Simulation summary

With r2SCAN+rVV10, we obtain for SiCl4/TaC(100), clean surface (adsorbed as the whole molecule, 0.78 per square nanometre) a shortest bond length between an Cl atom of the adsorbate and an Ta atom of the surface of 2.61 Å, a shortest bond length between an Si atom of the adsorbate and an C atom of the surface of 1.82 Å and a largest Si-Cl bond length change upon adsorption of 0.256 Å.
Calculations on polar orthorhombic (Pca21) HfO2 with Y on 6.25% of the cation sites and Ta on 6.25% of the cation sites (cell and ions relaxed to zero stress, single Hf28Y2Ta2O64 SQS cell, single-domain state, 1 along the long axis, 3 along P measured from the fluorite phase) with r2SCAN (remark: not checked against measurements) yield a piezo coefficient d33 of -1.7 pm/V, a piezo coefficient d31 of -4.1 pm/V, a piezo coefficient d32 of -1.7 pm/V, a piezo coefficient d15 of -3.3 pm/V, a piezo coefficient d24 of 7.0 pm/V and an effective d33,f of a film clamped by its substrate, along c of -3.32 pm/V.
With HSE06, we obtain for missing O atom with H added, near the boundary of amorphous SiO2 on amorphous InGaZnO4 (model 2) (a-InGaZnO4 side of interface 1, d = 6.6 Å) (remark: one site in one model; the passivant doesn't stay bonded at the defect; this method missed its lab check) an isotropic Ga-69 hyperfine coupling constant of the atom with the largest spin density, charge state +2 of 1527.6 MHz.
Calculations on an O atom (bonded to 4 In; 3.72 Å from the defect) at an O vacancy holding two H (charge 0; as two H on metals; the missing O was bonded to 3 In and 1 Zn; nearest metals In at 2.1 Å, In at 2.3 Å, Zn at 2.3 Å, In at 2.4 Å and Zn at 2.9 Å) in amorphous InGaZnO4 with r2SCAN (remark: such values missed their lab check; a learned potential made the glass; includes a lasting rearrangement of the glass) yield a nuclear quadrupole coupling constant C_Q of ¹⁷O of -1.25 MHz and an EFG tensor asymmetry of 0.03.
Calculations on a single S impurity on a lattice site in the uppermost plane of the stepped (321) surface of Mo with rev-vdW-DF2 (remark: this method missed its lab check on pure metals) yield an E_f(S_Mo) referenced to H2S(g) − H2(g) and solid Mo of -2.66 eV and a segregation energy ΔE_seg referenced to a like site 4.0 Å beneath the surface (negative values favour this site) of -3.78 eV.
With PBEsol ΔSCF on r2SCAN+rVV10 geometries, we obtain for a surface Ir atom (bonded to 9 Ir, and to N of the adsorbate; 0.1 Å above the adsorbate-free surface's top heavy atom) beside reacted SiMe3(NHSiMe3) (split into C4H13NSi2 (on Ir) and 2 × CH3 (on Ir)) on clean Ir(111) surface (areal coverage of 0.98 per square nanometer) (remark: its lab check passed, but had no case like this; other products may be lower) an Ir 4f7/2 core-level binding energy relative to EF (calibrated against one experimental peak) of 60.77 eV and a binding energy offset of the iridium 4f7/2 photoemission peak from the substrate's own peak of -0.04 eV.
With PBEsol ΔSCF on r2SCAN geometries, we obtain for interstitial N next to interstitial N in diamond cubic Si in Fd-3m (charge 0, atom: Si with 4 Si at 2.31 to 2.36 Å, 3.3 Å from the defect) (remark: such values missed their lab check; one k-point can split like atoms by about 0.3 eV; the frozen core may make Si's shifts 10 to 20% too large) a Si 2p binding energy shift with respect to the pristine bulk of -0.21 eV.
With r2SCAN, we obtain for Ge in No. 227 (constant hydrostatic P = −2 GPa, (111)[11-2] shear, other σij relaxed, stress and strain referenced to the state under P alone) an enthalpy change on shearing to 21% strain at constant pressure of 114.6 meV atom⁻¹, an enthalpy change on shearing to 24.5% strain at constant pressure of 146.8 meV atom⁻¹, an enthalpy change on shearing to 28% strain at constant pressure of 180.4 meV atom⁻¹, an enthalpy change on shearing to 31.5% strain at constant pressure of 214.3 meV atom⁻¹, an enthalpy change on shearing to 35% strain at constant pressure of 248.0 meV atom⁻¹ and an enthalpy change on shearing to 38.5% strain at constant pressure of 281.7 meV atom⁻¹.
With ωB97M-V//ωB97X-D3(BJ), we obtain for gaseous Mo(CO)2(PH3)⁻ (anion of: dicarbonyl(phosphine)molybdenum) a multiplicity of the electronic ground state of 2.
With ωB97M(2)//PBE0-D3(BJ), we obtain for the gas-phase reaction SnMe3(OiPr) → SnHMe3 + Me2CO (remark: not checked against measurements) a single-step enthalpy barrier at 298 K of 199.2 kJ mol⁻¹.
With r2SCAN+rVV10, we obtain for wurtzite Al0.67Sc0.33N with Be on 12.5% of the cation sites and compensating vacancies on 4.17% of the N sites (stress-free, one quasi-random Al26Sc16Be6N46 cell, uniform polarization reversal through the layered hexagonal structure) an average anion displacement relative to the cations of 0.933 Å and an effective charge per anion over the polarization reversal path of -2.99 e.
With HSE06 on r2SCAN geometries, we obtain for an O atom (bonded to 4 In at 2.13 to 2.22 Å) in amorphous oxide with a metal composition of In:Ga:Zn = 2:1:1 (pristine, quenched model 4) (remark: such values missed their lab check; a learned potential made the glass) a nuclear quadrupole coupling constant C_Q of ¹⁷O of 1.47 MHz.